First-principles data

| formula | symmetry | case | method | calculated smallest valence-to-conduction band gap at the same k-point [eV] | experiment |
|---|---|---|---|---|---|
| trigonal Mg1 Se4 Zn3 | #156 | at the lattice parameters of MgZn₃S₄ | HSE06 | 3.259 | - |
| monoclinic Bi1 Ru1 Se1 | #14 | - | mBEEF | 0.641 | - |
| magnesium metasilicate ilmenite | - | - | r2SCAN | 7.079 | MgSiO3 (enstatite, Pbca): band gap 8.8 eV (300 K, normal-incidence specular reflectance) |
| rhombohedral As3 B7 P2 Sb2 | #160 | - | PBEsol | 1.336 | - |
| monoclinic Bi1 La3 O3 | #12 | - | HISS | 1.440 | - |
| tetragonal Li2 Mg1 Si1 Te4 | #121 | uniaxial [100] strain of +2%, laterally clamped | r2SCAN | 1.798 | - |
| LiBeP | F-43m | - | GW (G0W0 from HSE06) | 4.090 | - |
| orthorhombic H5 K1 Na2 Zn1 | #71 | - | optB88-vdW | 1.974 | - |